According to r2SCAN meta-GGA, Ta3HfIn3Ba5O18 (No. 11) has a heat of formation of -3.00 eV/atom.
At the r2SCAN meta-GGA level, Mo3Sb2O14 (No. 2) shows a heat of formation of -1.79 eV/atom.
According to r2SCAN meta-GGA, NbTiBa2O6 (No. 225) has a heat of formation of -3.28 eV/atom.
At the r²SCAN+rVV10 level, LaC9 (No. 189) shows a heat of formation of -0.08 eV/atom.
According to r2SCAN meta-GGA, W2Ta3Ti2N8 (No. 194) has a heat of formation of -1.06 eV/atom.
According to r2SCAN meta-GGA, Ru4Ta4HfMg5Na2 (No. 99) has a heat of formation of -0.28 eV/atom.
At the r²SCAN+U level, Ti3SnO8 (Pmma) shows a heat of formation of -2.93 eV/atom.
According to r2SCAN meta-GGA, V4Pd2C3 (R-3m) has a heat of formation of -0.50 eV/atom.
At the r2SCAN meta-GGA level, Hf4AsN4Te (No. 51) shows a heat of formation of -1.59 eV/atom.
At the r2SCAN meta-GGA level, Pd2Cu3Hg2 (I4mm) shows a heat of formation of -0.07 eV/atom.
According to r²SCAN+rVV10, Ge3SbN3S3 (P63) has a heat of formation of -0.19 eV/atom.
At the r2SCAN meta-GGA level, Ir2Ru3V (No. 1) shows a heat of formation of -0.29 eV/atom.
According to r2SCAN meta-GGA, Au3YCa2 (No. 65) has a heat of formation of -0.86 eV/atom.
At the r2SCAN meta-GGA level, AlGaAs2O8 (No. 2) shows a heat of formation of -1.87 eV/atom.
According to r2SCAN meta-GGA, ScY2Lu2Ge3 (No. 166) has a heat of formation of -0.89 eV/atom.
At the r2SCAN meta-GGA level, Mg3Y6O2N2H2Se6 (No. 2) shows a heat of formation of -2.05 eV/atom.